r²SCAN predicts that an Al2MnCu(110) slab [P4/mmm, No. 123] (d_slab = 7.9 Å) (remark: doubtful: it includes the strain energy of another functional's geometry) has an E_surf of 1.48 J/m2. vdW-DF-cx predicts that the (001) surface of PdSn4 [Ccce] (6.4 Å film) has a work function of 4.05 eV.